Computed values

According to GGA-PBE, V3Fe3BeB2 (space group P-62m) has a bulk elastic modulus of 245 GPa.